Simulation summary

Crystal	Case	Method	Remark	Quadrupole coupling eQVzz/h of ²⁷Al [MHz]
theta-alumina	complex formed by a F-for-O substitution and a F-for-O substitution, charge -1, spin 1/2, on the O site with 3 Al at a mean 1.83 Å and the O site with 3 Al at a mean 1.79 Å, about C1 symmetry, nucleus: Al with 2 O at 1.83 to 1.87 Å, 1 F at 1.98 Å and 1 Al at 2.46 Å, with the most spin	DD-PBE0 on HSE06 geometries	the sign means little, as η is near 1	19.2